LDA+U gives a neutral Ni vacancy defect (Vac_{Ni}) (next to 4 N) in NiRbC2N2Br in I4/mmm, #139 (supercell size: 28 atoms) (remark: doubtful: the moment doesn't fit the electron count, so bands are partly filled on this k-mesh) a calculated largest energy gap near the Fermi level of 0.992 eV and a calculated ε(lowest unoccupied) − ε(highest occupied) of 0.000 eV.
evGW0@r2SCAN predicts that Sb at the Cu position (Sb_{Cu}) in wurtzite-stannite ZnCu2SiSe4 (1 out of 8) has a calculated largest energy gap near the Fermi level of 1.051 eV and a calculated ε(lowest unoccupied) − ε(highest occupied) of 1.051 eV. Experiment gives undoped ZnCu2SiSe4 (orthorhombic, wurtzite-derived, Pmn21) a band gap of 2.2 eV.